First-principles data

With GGA-PBEsol, we obtain for AuCa₄Pt (101) [P4/mmm] (12.1 Å film) a work function φ of 2.77 eV.
With GGA-PBEsol, we obtain for a substitutional gallium impurity at the silicon site in anticotunnite magnesium silicide (1 in 16) a density of electronic states g(E) within roughly 0.4 eV on either side of the Fermi level of 0.260 states/eV per atom.
Calculations on a substitutional germanium impurity at the phosphorus site (next to 2 Ga and 2 In) in ordered In₀.₆Ga₀.₄P₀.₄As₀.₆ [Cm] (1 in 6) with DFT-LDA (remark: doubtful: it includes the strain energy of another functional's geometry) yield a substitution energy of 1.16 eV.
With r²SCAN, we obtain for a substitutional nitrogen impurity at the oxygen site (6-fold site) in IrMgNa₂O₄ [P2/m] (4.17% N) a density of electronic states g(E) within roughly 0.4 eV on either side of the Fermi level of 0.249 states/eV per atom, a spin polarization near EF of -42.62 %, a M_tot per cell of 6.902 μ_B and a max. atomic spin moment ms of 0.713 μ_B.
Calculations on BaF₆Mo [R3̄] with GGA-PBEsol yield a vt (polycrystal) of 2.041 km/s and a θD from elastic constants of 238.5 K.
With optB88-vdW, we obtain for a neutral germanium vacancy (site 9 of 10) in Ge₅Sn [P1] (36-atom cell, Ge-rich) (remark: doubtful: it includes the strain energy of another functional's geometry) an E_f of 0.65 eV.
Calculations on O₆TaTi₂ (112̄0) [P3̄1m] (7.4 Å film) with HSE12s (remark: doubtful: this k-mesh is coarse for a metal) yield a work function φ of 3.95 eV.
Calculations on CdMgS₃Zn [P6₃mc] with HSE yield a calculated E_gap of 2.82 eV.